We ran HSE06 on the (11-20) surface of BiSF (P63mc) (6.0 Å film) and found that its mean nearest-neighbor separation is 2.328 Å, its distance between the top and bottom atomic planes of the slab is 4.481 Å and its shortest interatomic distance d<sub>min</sub> is 2.092 Å.